First-principles data

Ba2RuN4 (space group Pnma), (110) surface by r²SCAN+rVV10 => surface energy 0.97 J m⁻²
Sr3Rh3Zn (space group Cmcm) by r²SCAN+rVV10 => enthalpy of formation -0.32 eV atom⁻¹
ordered ZnGe0.5Si0.5As2 (space group I-42m) by the study of doping limits (r²SCAN+rVV10, against HSE06's band edges) => Fermi-level limit for hole doping, measured upward from the top of the valence band -0.41 eV, E_CBM − E_pin for n-type doping -0.30 eV
KNiCr4S8 (space group C2/m) by r2SCAN (remark: the magnetic order is undecided) => magnetic moment per atom 0.00 Bohr magnetons per atom
InAlSiS4 (space group I222) by PBEsol => cell volume per atom 24.3 Å3/atom
Hg2Mo3I5Br3 (space group P-1) by r²SCAN+rVV10 => shear modulus of elasticity 5 GPa, Young's modulus E 14 GPa
ZnGe2I6 (space group Cm), Ga_Ge by derived from HSE06, and from the study of a defect (r²SCAN, against HSE06's band edges) => energy distance of the dopant acceptor level from the valence or conduction band edge, whichever is closer 1.10 eV
TaNiP(210) surface (space group Pnma) by the study of adsorption in HSE06 (starting from r²SCAN's structures) => E_ads(Cl) from HSE06 -1.60 eV, energy of adsorption of OH from the Heyd–Scuseria–Ernzerhof (HSE06) functional -1.24 eV, ΔE_ads(Cl) − ΔE_ads(OH) (HSE06) -0.36 eV
SrGa2S4 (space group Fddd) by HSE06 => calculated band gap 3.98 eV [experimental value: band gap 4.4 eV (orthorhombic)]
Li2ZnGeO4 (space group Pc) by r2SCAN => magnetic moment per atom 0.00 Bohr magnetons per atom
La4Ga3 (space group I-43d) by r2SCAN => shear modulus of elasticity 12 GPa, Young's modulus E 33 GPa
Sr2O(O2) (space group I41/amd) by HSE06 => calculated band gap 4.72 eV
MgCdTe2 (space group I-42d) by DD-RSH-CAM with spin-orbit coupling => calculated smallest vertical gap relative to the band gap Eg, both from DD-RSH-CAM 0.00 eV
Mn4Co4Rh4SnSb3 (space group P-43m) by r2SCAN => shear modulus of elasticity 74 GPa, Young's modulus E 194 GPa
ScHf7N10 (space group P1) by r2SCAN => bulk modulus 206 GPa
CaHf2ZrN4(0001) surface (space group P63/mmc) by r2SCAN => work function 3.20 eV